Q: What does rev-vdW-DF2 give for Ti(CH2)(CH3) adsorbed on Si-terminated C49-TiSi2(021) (axes a < c < b)?
A: The Ti-H bond length within the adsorbate is 2.10 Å.